First-principles data

rev-vdW-DF2 run on Rh-substituted W(110) (one host atom replaced in the top layer) finished: vertical position of Rh above the clean surface's outermost atoms = -0.07 Å, Rh off-centering distance = 0.07 Å, shortest Rh–W distance = 2.67 Å, Rh Bader charge = -0.77 e, maximum host-atom displacement = 0.04 Å
rev-vdW-DF2 run on Rh_Al defect 4.9 Å beneath the Al/Sc-terminated (111) surface of Al3Sc finished: vertical position of Rh above the clean surface's outermost atoms = -4.93 Å, Rh off-centering distance = 0.04 Å, shortest Rh–Al distance = 2.76 Å, shortest Rh–Sc distance = 2.94 Å, Rh Bader charge = -2.11 e, maximum host-atom displacement = 0.16 Å